Simulation summary

r2SCAN+rVV10 gives a beryllium-on-germanium substitution in ordered GeSe0.75S0.25 (P-1) (ordered alloy, host site 2i (neighbors: 1 × S, 2 × Se, ⟨d⟩ = 2.53 Å)) a Bader charge of the Be atom (defect charge 0) of 1.65 e.